Simulation summary

Crystal & Space group & Case & Theory & Remark & Result \\
\hline
4H-SiC & P63mc & As on Si's site next to Cl on C's site, on the hexagonal site of Si and the quasi-cubic site of C, net spin 0 μB at charge +2 and 1 μB at charge +1, in a metastable form at charge +1 & HSE & such energies were too low in their lab check & vertical emission energy if radiative (electron capture at charge +2) 0.38 eV; vertical photoionization energy (electron release from charge +1) 1.43 eV; vertical emission energy if radiative (hole capture at charge +1) 1.71 eV; vertical photoionization energy (hole release from charge +2) 2.76 eV \\
ferroelectric orthorhombic HfO$_{2}$ & - & point defect N$_\text{O}$, O sublattice position coordinated by 4 Hf atoms, mean separation 2.18 Å, total spin magnetization 0 μB (charge state +7), 1 μB (charge state +6) & DD-r2SCAN & it has rearranged away from the named sites; a lower electronic state was found; one charge is never the lowest (negative U); an unsure charge correction; a lower structure may be missing; such values missed their lab check & vertical emission energy if radiative (electron capture at charge +7) 1.21 eV; vertical photoionization energy (hole release from charge +7) 5.67 eV \\
diamond cubic Si & Fd-3m & Bi on Si's site next to Pt on Si's site, net spin 0 μB at charge +1 and 1 μB at charge 0 & DD-r2SCAN & the spin is unsure; such values missed their lab check & vertical emission energy if radiative (electron capture at charge +1) 0.48 eV; vertical photoionization energy (electron release from charge 0) 0.87 eV; vertical emission energy if radiative (hole capture at charge 0) 0.28 eV; vertical photoionization energy (hole release from charge +1) 0.67 eV \\